Q: What does RPBE give for interstitial O at the asymmetric 52.2° grain boundary (3 -4 0)/(2 -11 10) (Σ75) in CsCl-type RuAl (site ranked 66 of 127 from the most stable by a learned potential, 0.75 solute atoms per nm²) (remark: not checked against measurements)?
A: The impurity segregation energy measured from its most stable position in bulk RuAl (negative if trapped) is 0.06 eV.

Task: estimate the r2SCAN result for V(Si) in Si (μ_tot(q = 0) = 0 μB, μ_tot(q = -1) = 1 μB) (remark: the spin is unsure; such energies were too low in their lab check).
Answer: vertical emission energy for radiative electron capture at charge state 0 0.10 eV, vertical absorption energy for exciting an electron from the defect at charge -1 to the conduction band 0.35 eV, Eem^vert (h⁺ capture, initial q = -1) 0.42 eV and optical ionization energy (vertical) for hole detrapping from charge 0 0.67 eV

Q: What does ωB97M(2) with measured sublimation enthalpies and rev-vdW-DF2's formation energy of the solid give for the reaction 5/6 [Al(N(CH3)2)3]2(g) + 1/2 [CoCl2]2(g) → CoAl(s) + 2/3 AlCl3(g) + 5 CH3NCH2(g) + 5/2 H2(g) (remark: the same calculation in ωB97M-V missed its lab check)?
A: The ΔrH(298 K) is 5.30 eV.

Q: What does DLPNO-CCSD(T)/CBS//B3LYP-D4 plus ωB97M-V/SMD solvation give for the aqueous-phase process H2SO4 + Si(OH)(OSiH3)3 → H2O + Si(OSiH3)3(OS(O)2(OH)) (purely implicit solvation in pure water, undissociated molecules at 1 M) (remark: checked against only a few measurements)?
A: The Gibbs free energy of reaction at 25 °C is 17.0 kJ/mol.

Task: estimate the LAK on r2SCAN geometries result for an O atom (bonded to 1 In and 2 Ga; to 2 In and 2 Ga without the defect; 3.65 Å from the defect) at interstitial H (charge -1; as a hydroxyl; nearest metals In at 2.6 Å, In at 2.6 Å, In at 2.7 Å, Ga at 2.8 Å and Ga at 2.9 Å) in amorphous In-Ga oxide (In:Ga = 3:1) (remark: such values missed their lab check; a learned potential made the glass; it may ionize in a larger cell; metals trap two of the electrons, and in HSE06 such forms are almost never as stable as charge +1).
Answer: ¹⁷O quadrupolar coupling constant C_Q 3.35 MHz

Q: What does scalar-relativistic PBE0 give for an isolated He⁰–Cs⁰ atom pair (lowest-energy state found, classical scattering from the repulsive branch, as a function of c.m. collision energy) (remark: not checked against measurements)?
A: The elastic momentum-transfer cross section Qm at 100 eV is 2.06 Å², the elastic momentum-transfer cross section Qm at 300 eV is 1.01 Å², the elastic momentum-transfer cross section Qm at 1000 eV is 0.392 Å² and the elastic momentum-transfer cross section Qm at 3000 eV is 0.146 Å².

Task: estimate the optB88-vdW//rev-vdW-DF2 result for cyclo[CH2CH2CH2CH2CH2CH2]* on Ru(10-11) (remark: the same calculation in rev-vdW-DF2 missed its lab check on binding energies).
Answer: free energy of adsorption with harmonic vibrational contributions at 200 °C and 10 Pa 0.25 eV, free energy of adsorption with harmonic vibrational contributions at 300 °C and 10 Pa 0.48 eV and free energy of adsorption with harmonic vibrational contributions at 400 °C and 10 Pa 0.70 eV

Q: What does r2SCAN give for a Zn atom (neighbours O at 1.88, 2.04, 2.18 and 2.21 Å; H at 1.93 Å; nearest metal Ga at 2.85 Å; 1.93 Å from the defect) at an O vacancy holding one H (charge +1; as H on metal; the missing O was bonded to 2 In and 2 Zn; nearest metals Zn at 2.0 Å, In at 2.2 Å, In at 2.2 Å, Zn at 2.5 Å and Zn at 3.5 Å) in amorphous oxide with a metal composition of In:Ga:Zn = 2:1:1 (remark: not checked against measurements; a learned potential made the glass; without the cell's charged background, about 0.2 eV higher per unit of positive charge; with the core hole its sign may differ)?
A: The ΔEB(Zn 1s, initial state) with respect to the pristine-film Zn average is 0.71 eV and the Zn 1s BE shift (initial state only, same atom, defective minus pristine) is 0.81 eV.

Task: estimate the r2SCAN result for an In atom (bonded to 5 O at 2.07 to 2.13 Å) in amorphous In-Ga-Zn oxide (In:Ga:Zn = 2:1:2) (defect-free, quenched sample 4) (remark: such values missed their lab check, which had only other elements; a learned potential made the glass).
Answer: C_Q (e²qQ/h) of ¹¹⁵In 207 MHz and asymmetry parameter of the nuclear quadrupole interaction 0.17

Q: What does scalar-relativistic Hartree-Fock give for an isolated Be⁰–K⁰ atom pair (lowest state identified, atoms colliding head-on, vs. initial relative kinetic energy) (remark: not checked against measurements)?
A: The turning-point distance for a collision energy of 1 eV is 2.505 Å, the turning-point distance for a collision energy of 3 eV is 1.961 Å, the turning-point distance for a collision energy of 10 eV is 1.345 Å, the turning-point distance for a collision energy of 30 eV is 1.022 Å, the turning-point distance for a collision energy of 100 eV is 0.713 Å and the turning-point distance for a collision energy of 300 eV is 0.4591 Å.

Q: What does r2SCAN give for an O atom (neighbours In at 2.15 Å (which has 4 O), In at 2.16 Å (6 O), Zn at 2.27 Å (5 O), In at 2.29 Å (5 O); 3.55 Å from the defect) at an O vacancy holding one H (charge 0; as H on metal; the missing O was bonded to 2 In and 1 Ga; nearest metals Ga at 1.7 Å, In at 2.6 Å, Ga at 2.9 Å, Zn at 3.2 Å and Ga at 3.5 Å) in amorphous InGaZnO4 with a low mass density of 5.53 g cm⁻³ (remark: a learned potential made the glass; it may ionize in a larger cell; this form is never the stable one in HSE06)?
A: The s-channel spin population in the atom's projector augmented-wave sphere is 0.008 electrons and the p spin population ρp inside the atom's PAW sphere is 0.042 electrons.

Q: What does rev-vdW-DF2 with HSE06 band edges give for interstitial Ta in zinc-blende BP in F-43m (with the pure elements as reservoirs) (remark: a lower state may be missing; not checked against measurements)?
A: The defect formation energy at mid-gap is 6.84 eV and the lowest-formation-energy charge state at midgap is 1 e.

Task: estimate the harmonic transition-state theory on r2SCAN+rVV10//rev-vdW-DF2 result for the decomposition of surface-bound CH3CH(CH3)OH to surface-bound CH3CH(CH3)O and hydrogen adatom on Rh(111) (remark: the same calculation in rev-vdW-DF2 missed its lab check on barriers; the slab's lower magnetic state isn't used).
Answer: 200 °C forward rate constant, log10(k/s⁻¹) 6.2, 300 °C forward rate constant, log10(k/s⁻¹) 7.4, 400 °C forward rate constant, log10(k/s⁻¹) 8.2, log₁₀(k_−1/s⁻¹), reverse step, per site with θ = 1 for each reacting adsorbate, T = 300 °C 3.3 and reactive sticking coefficient at 300 °C (log10) -0.6

Q: What does ωB97M-V/SMD//B3LYP-D4 with 12 explicit outer waters give for [Si(C2H2O3)(OH)2(H2O)] in water (trigonal bipyramidal, singlet, ligand bound by 1 alcohol O and 1 carboxyl O; ligand, in any protonation state: glycolate)?
A: The total outer-water charge (IAO) is 0.15 e.

Task: estimate the RPBE//rev-vdW-DF2 result for the (CH3)3CN* adlayer on β-Mo2N(001) (Mo/N termination) (surface cell area 1.62 nm²) (remark: not checked against measurements; the surface itself rearranges; a forced packing, past saturation).
Answer: average formation energy per adsorbate at a coverage of 4.9 nm⁻², relative to gas-phase CH4, NH3 and H2 5.36 eV and average formation energy per adsorbate at a coverage of 5.6 nm⁻², relative to gas-phase CH4, NH3 and H2 6.05 eV

Task: estimate the r2SCAN result for an O atom (bonded to 3 In; 3.91 Å from the defect) at interstitial H (charge -1; as H on metal; nearest metals In at 1.9 Å, In at 2.0 Å, In at 2.2 Å, Zn at 2.9 Å and Ga at 3.2 Å) in amorphous oxide with a metal composition of In:Ga:Zn = 2:2:1 (remark: not checked against measurements; a learned potential made the glass; usually not the lowest form at this charge; without the cell's charged background, about 0.2 eV higher per unit of positive charge; with the core hole its sign may differ).
Answer: ΔEB(O 1s, initial state) with respect to the pristine-film O average -0.34 eV and O 1s BE shift (initial state only, same atom, defective minus pristine) 0.01 eV